α-cristobalite-type SiO2(101) with 4.9 CH3/nm² attached to surface silicon atoms, C atom (in C4H12N2Sn, which has no bond to the surface; bonded to 3 H and N; one of 4 alike) of reacted Sn(NMe2)4 (split into C7H21N3Sn (with CH3 from the slab, with no bond to the surface) and C2H6N (on Si)), at a coverage of 0.61/nm²
functional: HSE06 ΔSCF on r²SCAN+rVV10 geometries
remark: its lab check passed, but had no case like this; other products may be lower
C 1s binding energy (referenced to the vacuum level of the adsorbate-free surface, calibrated to one measured line): 290.02 eV